Computed values

ordered Bi2S1.5Te1.5 (R3m) (+1% [1-100] uniaxial strain) was studied in PET-MAD-S 1.6+D3(BJ) (machine-learned potential), where its volume equals 30.1 Å³ per atom.